Simulation summary

Compound	Space group	Functional	Remark	Result	expt.
GaB2	P6/mmm	GGA-PBEsol	-	density of states within about 0.2 eV of the Fermi energy 0.157 states/eV per atom; mean carrier speed at the Fermi energy 15.79 10⁵ m/s	-
ordered LiCl0.75Br0.25	Pm-3m	PET-OMat-S (machine-learned potential)	-	lowest optical-branch frequency at the BZ center (negative for an imaginary mode) 92.86 cm⁻¹	-
SnHgS2	R-3m	vdW-DF-C09	-	computed electronic band gap 0.00 eV	-
γ-CuI	-	GGA-PBEsol	-	formation energy per atom -0.29 eV per atom	formation enthalpy = -0.356 eV/atom (298 K)
AgMnO2	C2/m	WC	not the ground state	magnetic moment 0.99 Bohr magnetons per atom	-
Rb2K2Sr3CaSb4	Fmm2	SG4	-	conduction-band effective mass 0.21 mₑ	-
Ta2NbPt	Fm-3m	r²SCAN	-	density of states within about 0.2 eV of the Fermi energy 0.926 states/eV per atom; mean carrier speed at the Fermi energy 3.547 10⁵ m/s; Drude plasma energy ħω_p averaged over directions 4.936 eV; ρ × λ (directional average) 8.583 10⁻¹⁶ Ω m²	-
Ga2Al3P3Bi2	Imm2	r²SCAN	doubtful	conduction-band effective mass 0.09 mₑ	-